## clean Ru(0001) surface, reaction [C5H6O2]H* + Hf(MeCp)2Me(OMe) → [C5H6O2]Hf(MeCp)2(OMe)* + CH4 (Hf(MeCp)2Me(OMe) = methoxo(methyl)bis(methylcyclopentadienyl)hafnium) at a full inhibitor layer of acetylacetone (enol) (bound by Hacac → C5H7O2* + ½ H2; 2.5 per nm²), less one molecule per cell,, at a gas pressure of 10 Pa, in a 1.57 nm² simulation cell
transition-state theory on r2SCAN+rVV10 results
remark: not checked against measurements; with estimated vibrations
lg(A/s⁻¹) for the forward reaction of the adsorbed reactant, T = 250 °C: 10.5
log10[k(250 °C)/s⁻¹] for the adsorbed precursor state reacting: -2.6

## bare W(110), reaction MoCl5 → MoCl4* + Cl* at a full inhibitor layer of methanesulfonic acid (bound by MeSO3H → CH3SO3* + ½ H2; 6.1 per nm²), 1.48 nm² cell, gas at 10 Pa
transition-state theory on r2SCAN+rVV10 results
remark: not checked against measurements; each molecule is taken to wait as the bound ion; from a constrained structure, not a true saddle; the adsorbed precursor is ionized, so this holds only at about one per cell; with estimated vibrations
lg(A/s⁻¹) for the forward reaction of the adsorbed reactant, T = 400 °C: 11.4
log10[k(400 °C)/s⁻¹] for the adsorbed precursor state reacting: -22.4

## non-crystalline SiO₂ with 4.1 surface OH groups per square nanometer, reaction O-H* + MoF6 → O-MoF5* + HF at a full inhibitor layer of trimethoxy(propyl)silane (bound by Si(nPr)(OMe)3 + H* → SiC5H13O2* + CH4O; 2.8 per nm²), at a gas pressure of 10 Pa, in a 1.45 nm² simulation cell
transition-state theory on r2SCAN+rVV10 results
remark: not checked against measurements; one patch of a glass that a learned potential made; the slab has a lower form; with estimated vibrations
lg(A/s⁻¹) for the forward reaction of the adsorbed reactant, T = 400 °C: 12.4
log10[k(400 °C)/s⁻¹] for the adsorbed precursor state reacting: -2.8

## bare Cu(111), reaction [Cl]* + Hf(NMe2)4 → NMe2* + [Cl]Hf(NMe2)3 (Hf(NMe2)4 = tetrakis(dimethylamido)hafnium) at a full inhibitor layer of trichloro(propyl)silane (bound by Si(nPr)Cl3 → SiC3H7Cl2* + Cl*; 2.0 per nm²), 1.48 nm² cell, gas at 10 Pa
transition-state theory on r2SCAN+rVV10 results
remark: not checked against measurements; from a constrained structure, not a true saddle; with estimated vibrations
lg(A/s⁻¹) for the forward reaction of the adsorbed reactant, T = 250 °C: 9.9
log10[k(250 °C)/s⁻¹] for the adsorbed precursor state reacting: 0.0

## clean Mo(110) surface, reaction Mo(NtBu)2(NMe2)2 → Mo(NtBu)2(NMe2)* + NMe2* (Mo(NtBu)2(NMe2)2 = bis(tert-butylimido)bis(dimethylamido)molybdenum), at a gas pressure of 10 Pa, in a 1.54 nm² simulation cell
transition-state theory on r2SCAN+rVV10 results
remark: this method missed its lab check on sticking probabilities; with estimated vibrations
lg(A/s⁻¹) for the forward reaction of the adsorbed reactant, T = 250 °C: 12.7
log10[k(250 °C)/s⁻¹] for the adsorbed precursor state reacting: 7.0